{"compound": "Fe0.62Co0.26Zr0.12 glass", "method": "DFT (r2SCAN)", "remark": "a learned potential made the glass", "volumetric mass density [g/cm3]": 7.783, "mean coordination number (MCN)": 12.7, "bond length averaged over all bonds [Å]": 2.649, "formation energy [eV per atom]": 0.0235}